DFT results

Formula; Space group; Case; Theory; Result; experiment
FeSbSe; P21/c; -; r²SCAN; "cell length a 6.204 Å; cell length b 6.099 Å; unit-cell parameter c 6.211 Å; D_calc 7.898 g cm⁻³; mean nearest-neighbour distance 2.398 Å; β (conventional cell) 113.3 deg"; density = 7.65 g/cm³ (arsenopyrite type, 298 K, X-ray density)
La2PdSb2; P63mc; -; PBEsol; "cell length a 4.598 Å; unit-cell parameter c 15.36 Å"; -
CuTiGe; I4/mmm; Al_Ge, sublattice concentration 1/18; r²SCAN; "cell length a 3.637 Å; unit-cell parameter c 13.14 Å; average distance from the dopant site to its 9 nearest neighbors 2.584 Å; ΔV_atom/V_atom 0.186 %"; -
NaO4I; C2/c; -; r²SCAN; "cell length a 7.495 Å; cell length b 11.77 Å; unit-cell parameter c 5.300 Å"; -